At the DFT (r2SCAN) level, a neutral In antisite on the K site (site 1 of 2) in BiInK<sub>2</sub>Cl<sub>6</sub> in #146 (30-atom supercell) shows an average nearest-neighbor outward relaxation at the defect site of 0.056 angstrom and a largest displacement of a host atom of 0.320 angstrom.
At the DFT (r2SCAN) level, a neutral Ni vacancy (4-fold site) in Ni<sub>3</sub>RhSr<sub>2</sub>Sb<sub>4</sub> in #115 (30-atom supercell) shows an average nearest-neighbor outward relaxation at the defect site of 0.067 angstrom and a largest displacement of a host atom of 0.119 angstrom.